DFT results

ZrV2 [I4/mmm] | DFT (PBEsol) | resistivity from phonons at 300 K (in the basal plane): 50.95 μΩ cm | resistivity from phonons at 300 K (along c): 75.26 μΩ cm | electron-phonon coupling constant λ: 1.138 | electrons' mean free path at 300 K: 1.599 nm; vs lab value: ZrV2 (Laves phase, Fd-3m): electron–phonon coupling constant = 0.88